[RPBE//rev-vdW-DF2] decomposition of chemisorbed or physisorbed Hf(NH)Br₄ to surface-bound Hf(NH)Br₃ and Br on Hf/N-terminated HfN(100) (remark: this method puts whole depositions too far uphill): reaction energy (each species adsorbed separately) = -0.61 eV
[ωB97M-V/C-PCM//B3LYP-D4] Ti–O bond cleavage in Ti(OH)₃-OTi(OH)₃ (a cluster model of TiO₂) by HF₂⁻ in aqueous solution, 1 more explicit water molecule(s), etchant 1 M, mechanism in which the metal first takes up the new group (remark: this method missed its lab check; the metal has fewer neighbors than in many solids, so may react far more easily than its film; the metal may hold too few waters; with so few waters the barrier may be far off; ωB97M-V's barriers on metals are below measured ones; forms with a further bridge, which can be much lower, were left out): Gibbs energy barrier at 25 °C (largest rise from the reactants or any minimum reached first) = 55.2 kJ/mol, log10 of the Eyring rate per bond in s⁻¹ (25 °C, 1 mol/L of etchant) = 3.1
[HSE06 on r2SCAN geometries] amorphous In-Zn oxide (In:Zn = 5:1), O atom (bonded to 2 In and 1 Zn at 1.95 to 2.15 Å), defect-free, quenched sample 7 (remark: such values missed their lab check; a learned potential made the glass): quadrupole coupling C_Q of ¹⁷O = -3.43 MHz
[detailed balance with unit sticking on optB88-vdW//rev-vdW-DF2] Al(CH₃)Cl₂ on the (0001) surface of cobalt (remark: the same calculation in rev-vdW-DF2 missed its lab check on binding energies; a bond is so stretched that an adsorbate may be little more than its pieces; some starts fell apart, so it may be short-lived): log10 of the desorption rate constant in s⁻¹ (200 °C) = -1.7, log10 of the desorption rate constant in s⁻¹ (300 °C) = 1.5, log10 of the desorption rate constant in s⁻¹ (400 °C) = 3.6